First-principles data

We ran hybrid DFT (HSE06) on the (001) face of copper gold selenide CuAuSe<sub>4</sub> in P2<sub>1</sub>/m, monoclinic (top layer Se, then Cu, from the bulk band edges) and found that its valence band maximum below the vacuum level is 5.31 eV.
We ran hybrid DFT (HSE06) on the (001) surface of Ge(SO3)2 in P21/c (ending in half a plane of O over S, O, O, Ge, O, O, S and 2 O, from the bulk band edges) and found that its valence band maximum below the vacuum level is 9.68 eV.